Simulation summary

formula; case; theory; remark; longitudinal sound velocity v33^D [km s⁻¹]
wurtzite AlN with 8.33% Li and 16.7% Ti on the cation sublattice; cell and ions relaxed to zero stress, single Al₃₆Ti₈Li₄N₄₈ SQS cell; hybrid DFT (HSE06); -; 9.43
wurtzite GaN with Zn on 16.7% of the cation sites and Ti on 16.7% of the cation sites; (0001) film at -2% biaxial strain, one quasi-random Ga32Zn8Ti8N48 cell; DFT (r2SCAN); not checked against measurements; 7.91
wurtzite AlN with 16.7% Zn and 16.7% Zr on the cation sublattice; (0001)-oriented film at -2% biaxial strain, single Al₃₂Zn₈Zr₈N₄₈ special quasirandom structure; DFT (PBEsol); not checked against measurements; 8.52
wurtzite GaN with Sc on 41.7% of the cation sites, with the dopants confined to every second basal plane; stress-free, Ga28Sc20N48 cell; r2SCAN+rVV10; not checked against measurements; 7.19
wurtzite AlN doped with 16.7% Nd on the cation sites; cell and ions relaxed to zero stress, single Al₄₀Nd₈N₄₈ SQS cell; hybrid DFT (HSE06); -; 8.67
wurtzite AlN with 18.8% Be on the cation sublattice compensated by V_N on 6.25% of N sites; cell and ions relaxed to zero stress, single Al₃₉Be₉N₄₅ SQS cell; r2SCAN+rVV10; -; 10.75
Mg-doped wurtzite ZnO with Mg on 25% of cation sites, confined to alternate (0001) planes; σ = 0, Zn₃₆Mg₁₂O₄₈ supercell; DFT (LDA); not checked against measurements; 6.79
wurtzite AlN with In on 8.33% of the cation sites; (0001) film at -3% biaxial strain, one quasi-random Al44In4N48 cell; DFT (PBEsol); not checked against measurements; 10.63
wurtzite Al₀.₆₇Sc₀.₃₃N in which Ti replaces 4.17% of the cations and C replaces 4.17% of the anions; cell and ions relaxed to zero stress, single Al₃₀Sc₁₆Ti₂C₂N₄₆ SQS cell; DFT (PBEsol); -; 8.30
wurtzite AlN with Zn on 6.25% of the cation sites and W on 2.08% of the cation sites; stress-free, one quasi-random Al44Zn3WN48 cell; DFT (LDA); -; 9.93
wurtzite GaN with 12.5% Zn and 12.5% Zr on the cation sublattice; cell and ions relaxed to zero stress, single Ga₃₆Zn₆Zr₆N₄₈ SQS cell; hybrid DFT (HSE06); not checked against measurements; 7.11
wurtzite-phase AlN in which 2.08% vacancies on the cation sublattice are compensated by 2.08% vacancies on the nitrogen sublattice; σ = 0, Al₄₇N₄₇ supercell; r2SCAN+rVV10; -; 10.76
wurtzite AlN with Y on 8.33% of the cation sites; (0001) film at 0% biaxial strain, one quasi-random Al44Y4N48 cell; DFT (PBEsol); not checked against measurements; 9.78
wurtzite Al0.75Sc0.25N with O on 6.25% of the anion sites and compensating vacancies on 2.08% of the cation sites; (0001) film at -1% biaxial strain, one quasi-random Al35Sc12N45O3 cell; r2SCAN+rVV10; not checked against measurements; 9.56
wurtzite GaN with Mg on 8.33% of the cation sites and Zr on 8.33% of the cation sites; (0001) film at -2% biaxial strain, one quasi-random Ga40Mg4Zr4N48 cell; DFT (PBEsol); not checked against measurements; 7.68
wurtzite AlN alloyed with Y at 16.7% of cation sites, with Y filling contiguous (0001) planes in turn; σ = 0, Al₄₀Y₈N₄₈ supercell; DFT (PBEsol); -; 9.13
wurtzite AlN in which Hf replaces 4.17% of the cations and C replaces 4.17% of the anions; cell and ions relaxed to zero stress, single Al₄₆Hf₂C₂N₄₆ SQS cell; hybrid DFT (HSE06); -; 10.26
wurtzite ZnO with Li on 4.17% of the cation sites and Sc on 4.17% of the cation sites; stress-free, one quasi-random Zn44Li2Sc2O48 cell; DFT (r2SCAN); not checked against measurements; 6.33
wurtzite AlN doped with 25% Dy on the cation sites; cell and ions relaxed to zero stress, single Al₃₆Dy₁₂N₄₈ SQS cell; DFT (r2SCAN); -; 7.57
wurtzite GaN doped with 8.33% B on the cation sites; (0001)-oriented film at -1% biaxial strain, single Ga₄₄B₄N₄₈ special quasirandom structure; DFT (LDA); not checked against measurements; 8.43
wurtzite GaN doped with 16.7% Yb on the cation sites; cell and ions relaxed to zero stress, single Ga₄₀Yb₈N₄₈ SQS cell; DFT (LDA); not checked against measurements; 6.61
wurtzite ZnO with Li on 16.7% of the cation sites and Y on 16.7% of the cation sites; stress-free, one quasi-random Zn32Li8Y8O48 cell; r2SCAN+rVV10; not checked against measurements; 5.89
wurtzite GaN with 16.7% Zn and 16.7% Si on the cation sublattice; (0001)-oriented film at +2% biaxial strain, single Ga₃₂Zn₈Si₈N₄₈ special quasirandom structure; DFT (PBEsol); not checked against measurements; 7.89
wurtzite AlN alloyed with B at 16.7% of cation sites, with B filling contiguous (0001) planes in turn; σ = 0, Al₄₀B₈N₄₈ supercell; hybrid DFT (HSE06); -; 11.53